In the lab, Co (Fm-3m) shows a mean surface energy of 1.95 J/m² (solid-vapour, near melting point). A (111) slab of Co (Fm-3m) (10.0 Å film) was studied in PBEsol+SOC, where its surface energy γ equals 2.47 J/m^2.
IrCo2Al3 (P4/mmm) was studied in r²SCAN, where its density of electronic states g(E) within roughly 0.4 eV on either side of the Fermi level equals 0.281 states/eV per atom, its near-EF spin polarization equals 40.11 % and its maximum local spin moment equals 0.379 μB.
Within GGA-PBEsol, MnCu3Al6 (P3m1) is found to have a lowest zone-center optical phonon frequency (negative if imaginary) of 92.80 1/cm.
La4PtNiPd2 (Pmm2) was studied in HSE, where its density of electronic states g(E) within roughly 0.4 eV on either side of the Fermi level equals 0.615 states/eV per atom, its arithmetic mean of the Voigt and Reuss shear moduli equals 20.14 GPa, its Young's modulus E in the Hill approximation equals 55.02 GPa, its highest Γ-point phonon frequency of the simulation cell equals 127.8 1/cm, its ν (Hill average) equals 0.366 and its polycrystalline longitudinal elastic wave velocity vl equals 3.355 km s⁻¹.
Within SevenNet-l3i5 (machine-learned potential), a neutral F interstitial (F_i) in Ba2F2BrI (P4mm) (24-atom cell, from the pure elements) is found to have a ΔEf of -1.70 eV.
Within HSE, a (10-10) slab of TiRhGe (P6_3/mmc) (11.2 Å film) is found to have a work function Φ of 4.87 eV.
Within r2SCAN+rVV10, substitutional Mg on the Te site (Mg_Te) (6-fold site) in Te4O9 (R-3) (1 in 8) is found to have an a-axis length of 9.394 angstrom, a c-axis length of 13.93 angstrom, an average of the 6 shortest interatomic distances from the doping site of 2.083 angstrom and a ΔV/V (per-atom volumes) of -1.778 %.
Within GGA-PBEsol, a (010) slab of La2ZnTiO6 (P2_1/c) (11.2 Å film) is found to have an ionization potential of 5.84 eV.